Calculated properties

Formula; Space group; Case; Theory; Remark; Hole effective mass (harmonic mean over directions) [m_e]
orthorhombic lanthanum tantalate; -; +2.25% [001]/[100] shear strain; r²SCAN; doubtful; 2.581
Hf₂S₃Se; -; 2D form; r²SCAN; -; 0.243
ScAgHfSe4; Imma; -; r²SCAN; -; 0.313
BaSnTi₂O₆; Cm, no. 8; -; PBEsol; doubtful: it relaxed to a cell whose proportions differ from the given one's by over 8%; 2.168